According to rVV10, C₁₄H₁₀Br₂ (P2₁/c) (external pressure of 0.5 GPa) has a me* of 2.62 m_e. According to PBEsol+D3(BJ), CsCl-type barium sulphide has a me* of 0.30 m_e. According to DFT-PBEsol, YSeF (C2/m) has a me* of 0.67 m_e. According to DFT-r2SCAN, wurtzite beryllia (uniaxially strained by -1.2% along [1-100]) has a me* of 0.59 m_e. At the DFT-PBEsol level, ordered Ba₃Mo₀.₅W₀.₅O₆ (R-3) (remark: doubtful) shows a me* of 1.57 m_e. According to rVV10, C₁₆H₈F₆O₆S₂ (P-1) (remark: doubtful) has a me* of 2.81 m_e. At the EV93 level, Cs2TaSBr5 (I4mm) (remark: doubtful) shows a me* of 1.73 m_e. At the rev-vdW-DF2 level, C₃IN (P2₁/m) shows a me* of 0.78 m_e.